DFT results

a regular Si atom (as a self-trapping site) near the interface of HfO2/nitrided SiO2 on Si(001) (2.9 Å into the amorphous SiO2 from interface 3, the second interface of SiO2 with HfO2, at a site bonded to 4 O, Fermi level at the VBM of Si) was studied in r²SCAN (remark: one site in one model; not checked against measurements), where its formation energy from the neutral site as built (charge 0) equals 0.00 eV.

Within r²SCAN+rVV10, the etch step (*Ge)2(*GeH)Ge• + NF3(g) → (*Ge)2(*GeH)GeF + NF2(g) (the dangling bond taking F from NF3) on Ge(100)-2×1 with the dangling bond of every dimer atom saturated by one H (1.28 nm² surface cell) (remark: its k-points omit Γ, so the gap may be too wide) is found to have a highest occupied level of the slab (before the step, relative to vacuum) of -4.93 eV, a lowest unoccupied level of the slab (before the step, relative to vacuum) of -4.18 eV and a highest occupied level of the slab (after the step, with any gaseous product gone, relative to vacuum) of -5.22 eV.

the aqueous cleavage of the Zn-O bond of Zn(OH)(H2O)2-OIn(OH)2(H2O) (a cluster model of an oxide of In, Ga, Zn or Sn, such as IGZO or ITO) by H2O2 (keeping its O-O bond) (plus 3 explicit H2O, etchant conc. 1 M, route beginning with attachment of the incoming group to the metal) was studied in ωB97M-V/SMD//B3LYP-D4 (remark: this method missed its lab check; the metal has fewer neighbors than in many solids, so may react far more easily than its film; the metal may hold too few waters; ωB97M-V's barriers on metals are below measured ones; forms with a further bridge, which can be much lower, were left out), where its gas-phase electronic part of the Gibbs energy barrier at 25 °C equals -10.1 kJ/mol, its continuum solvation part of the Gibbs energy barrier at 25 °C equals 45.8 kJ/mol, its zero-point part of the Gibbs energy barrier at 25 °C equals -2.2 kJ/mol and its entropic (-TΔS) part of the Gibbs energy barrier at 25 °C equals 1.1 kJ/mol.

Within r²SCAN+rVV10, a short-circuited Pt(111)/wurtzite Al0.67Sc0.33N(0001)/Pt(111) capacitor (8 cation planes thick, ordered alloy with zigzag chains of the rarer cation, fcc Pt strained to fit the film, abrupt single-domain model, with 1 N removed and 1 O added for each outermost cation at its top interface, polarized toward the top interface, planes counted from the interface that the polarization points away from) (remark: not checked against measurements) is found to have a density of states at the Fermi level in cation plane 1 of 0.022 per eV per cation, a density of states at the Fermi level in cation plane 2 of 0.0060 per eV per cation, a density of states at the Fermi level in cation plane 3 of 0.00055 per eV per cation, a density of states at the Fermi level in cation plane 4 of 0.00016 per eV per cation, a density of states at the Fermi level in cation plane 5 of 8.8e-05 per eV per cation and a density of states at the Fermi level in cation plane 6 of 0.00031 per eV per cation.

Within r²SCAN+rVV10, a substitutional calcium impurity at the antimony site (Ca_Sb) in BiSbTe3 (P2/m) (atomically ordered alloy) is found to have a Bader charge of the Ca atom (defect charge -1) of 1.44 e.

antipolar o-Hf0.5Zr0.5O2 (Pbca) with 6.25% of cation sites occupied by Y and 6.25% by Ta (lattice-matched to the polar phase's (001) plane under +2% biaxial strain, own minimum-energy orientation, cation disorder from a single Hf14Zr14Y2Ta2O64 SQS) was studied in GGA-PBEsol (remark: not checked against measurements), where its energy relative to the polar Pca21 film equals -18.6 meV per formula unit.

Zirconium-vacancy-assisted migration of zirconium-site indium in rock-salt zirconium nitride (path: the lowest for long-range travel) was studied in r²SCAN (remark: not checked against measurements), where its migration barrier equals 4.38 eV.

Within r²SCAN, H_i near the SiO2/Si0.5Ge0.5(001) interface, Si0.5Ge0.5 coherently strained to Si (d = 1.1 Å from interface 2 into a-SiO2, bonding: 1 O (q = +1), 1 Si (q = -1)) (remark: one site in one model; its rebonding leaves an atom further out short of a bond; the same calculation in HSE06 missed its lab check) is found to have an effective correlation energy U (charge 0) of 0.30 eV.

cluster of 4 Mn atoms on freestanding single-layer MoS2 with one S vacancy per 16 top-layer S sites (adsorbed without reacting with the surface) was studied in rev-vdW-DF2 (remark: the same calculation in r2SCAN+rVV10 missed its lab check; its magnetic state differs between methods; the flat form isn't level), where its energy of the heaped or upright form less the flat-lying form equals -0.66 eV.

Within ωB97M-V//r²SCAN+rVV10, the reaction Zn* + 2 F* + 2 N2H4(g) → Zn vacancy + ZnF2(N2H4)2(g) at a top Zn atom (originally bonded to 5 F) on ZnF2(110) (1.65 nm² surface cell) (remark: not checked against measurements) is found to have an overall reaction energy per atom removed of 1.74 eV.

Within r²SCAN+rVV10 with HSE06 band edges, a substitutional aluminum impurity at the magnesium site (Al_Mg) in MgZnSe2 (P-4m2) (ordered compound, μi set to the pure elements) (remark: not checked against measurements) is found to have a formation energy with Fermi level in mid gap of 0.66 eV and a most stable charge with Fermi level in mid gap of 1 e.

Within ωB97M-V/C-PCM//B3LYP-D4, F⁻-mediated splitting of Ti(OH)3-OTi(OH)3 (TiO2 model cluster) at its Ti–O bond under aqueous conditions (plus 2 explicit H2O, etchant conc. 1 M, route beginning with attachment of the incoming group to the metal) (remark: this method missed its lab check; includes the metal's uptake of water; the metal may hold too few waters; forms with a further bridge, which can be much lower, were left out) is found to have a Gibbs energy of the reactant complex relative to the separated reactants (25 °C) of -19.6 kJ/mol, a Gibbs energy of the first transition state relative to the separated reactants (Ti-F forms, 25 °C) of -8.9 kJ/mol, a Gibbs energy of the intermediate relative to the separated reactants (with the bond whole and a new group other than water on the metal, 25 °C) of -40.3 kJ/mol, a Gibbs energy of the second transition state relative to the separated reactants (Ti-O breaks, 25 °C) of -5.9 kJ/mol and a Gibbs energy of the product complex relative to the separated reactants (25 °C) of -4.0 kJ/mol.